First-principles data

Within HSE, SrB2PtO6 in No. 148 is found to have a calculated energy band gap of 4.00 eV.
RuNiCoGa in F-43m was studied in HSE, where its calculated energy band gap equals 0.00 eV.